Simulation summary

We ran r²SCAN on Cu2InBSe4 [I-4] and found that its electronic permittivity by r2SCAN is 9.33.
When the radium lanthanum oxide Ra₃LaO₄ [C2/m, #12] is calculated with r²SCAN, the energy of formation is -2.66 eV per atom.
We ran r²SCAN on LaPd5Ge3 [Cmcm] and found that its volume is 18.1 Å³ per atom.
When the Mg-Tc compound Mg₅Tc₂ [P6₃/mmc, #194] is calculated with r²SCAN, the shear modulus is 33 GPa and the Young's modulus is 83 GPa.
When the yttrium zinc zirconium nitride Y₇ZnZr₈N₁₆ [P-1, #2] is calculated with r²SCAN, the density is 6.57 g/cm³, the energy above competing phases is 48 meV/atom, the cohesive energy is 6.61 eV/atom and the states at Fermi level is 0.23 per eV per atom.
We ran DD-r²SCANH with spin-orbit coupling on the barium magnesium antimonide BaMg₂Sb₂ [P-3m1, #164] and found that its calculated band gap is 1.43 eV.
We ran RPBE on a (3 1 0)-oriented surface of titanium arsenide Ti₄As₃ [I-43d, #220] (slab: large) and found that its adsorption energy of H by RPBE is -0.821 eV, its adsorption energy of CO by RPBE is -2.06 eV and its adsorption energy of H less that of CO by RPBE is 1.24 eV.
We ran r²SCAN+rVV10 on Ba₂SbH [P4/nmm, #129] and found that its energy of formation is -1.12 eV per atom.
When B1 CaO is calculated with r²SCAN with spin-orbit coupling, ΔSCF, the Stokes shift of Bi³⁺ is 0.28 eV.
When Bi₄As₂Se₃ [P-3m1, #164] is calculated with HSE06, the calculated least direct gap is 0.62 eV.
We ran HSE06 on BeAl2Te4 [I-4] and found that its volume is 28.9 Å³ per atom.
We ran r²SCAN+rVV10 on a (1 0 1)-oriented surface of zirconium nitride Zr₂N [P4₂/mnm, #136] and found that its surface energy is 2.55 J/m².